Ba2YInSe5 (Cmc21); r2SCAN+rVV10; reaction energy for loss of selenium as a solid: 1.42 eV/atom; mass fraction released as Se in the first step: 13.6 %
RbSbSe2 (P21/c); r2SCAN+rVV10 (remark: the crystal is unstable); reaction energy for loss of selenium as a solid: 0.56 eV/atom